When MnAl2O4 spinel [Fd-3m] is calculated with HSE06, on the structure from r²SCAN+U, the high-frequency dielectric constant is 3.25.

When the (21-31) facet of Rh3HoSi7 [R-3c, #167] is calculated with r²SCAN+rVV10, the E_surf is 1.85 J/m².